Calculated properties

Q: What does r2SCAN with semicore states give for a Zn atom (bonded to 4 O at 1.92 to 2.00 Å) in amorphous gallium zinc oxide with an atomic Ga:Zn ratio of 1:5 (defect-free quenched configuration #5) (remark: such values missed their lab check; a learned potential made the glass)?
A: The ⁶⁷Zn NQCC (C_Q) is -12.7 MHz.